The reaction [C4H10O3P]* + Ru(tmm)(CO)3 → [C4H10O3P]Ru(tmm)(CO)2* + CO (Ru(tmm)(CO)3 = tricarbonyl(trimethylenemethane)ruthenium) at a full inhibitor layer of butylphosphonic acid (bound by BuPO3H2 + OH* → PC4H10O3* + H2O; 3.4 per nm²), less one molecule per cell, on non-crystalline SiO2 with 4.1 surface OH groups per square nanometer (1.45 nm² slab cell, gas phase at 10 Pa) was studied in transition-state theory on r2SCAN+rVV10 (remark: not checked against measurements; an unconfirmed saddle; one patch of a glass that a learned potential made; the slab has a lower form; with estimated vibrations), where its Arrhenius parameter Ea for the rate constant from the adsorbed state at 250 °C equals 1.68 eV, its log10(ν / s⁻¹) of the reaction out of the adsorbed state at 250 °C equals 11.9, its log10 of the first-order rate constant for reaction of the adsorbed species, in s⁻¹, at 250 °C equals -4.2, its log10 of the reverse rate constant in s⁻¹ at 250 °C equals 8.6 and its log10 of the probability of reaction per gas-surface collision at 250 °C equals -16.1.
Within r2SCAN on r2SCAN+rVV10 geometries, an F atom (bonded to Si) of intact adsorbed SiF4 on amorphous Al2O3 surface with F at an areal density of 7.2 atoms/nm² (areal coverage of 0.90 per square nanometer) (remark: one small patch, and a learned potential made the glass; the surface is metastable, as it has a lower form; at best metastable, as a reacted form is lower; a bond of the surface opens) is found to have a ground-state q_Bader(F) of -0.81 e, a Q_Bader of F (final state, incl. core-hole charge) of 0.02 e and a core-hole-induced increase in the adsorbate's Bader electron count (overestimates CT) of 0.14.
Within HISS + one-dimensional multiphonon theory with HSE06 coupling, Os on Si's site in β-Si3N4 (space group P63/m) (net spin 1 μB at charge -1 and 0 μB at charge -2, in a metastable form at charge -2) (remark: one charge is never the lowest (negative U); a lower electronic state was found; depends on where the coupling is taken; such values missed their lab check badly, and real capture can be far faster) is found to have a direct nonradiative multiphonon electron capture cross section at T = 300 K, initial charge state -1 of 9.3e-19 cm².
polar orthorhombic (Pca21) Hf0.5Zr0.5O2 with Al on 6.25% of the cation sites and compensating vacancies on 1.56% of the O sites ((111) film at +1% biaxial strain, one quasi-random Hf15Zr15Al2O63 cell, uniform polarization reversal with the polar and spacer layers swapping roles) was studied in r2SCAN+rVV10 (remark: this method missed its lab check; another path to the same state is lower; real films switch at far lower fields), where its intrinsic coercive field from max. dE/dP along the path, forward switching equals 11.2 MV/cm and its intrinsic coercive field for backward switching, from the steepest slope of the energy path equals 7.9 MV/cm.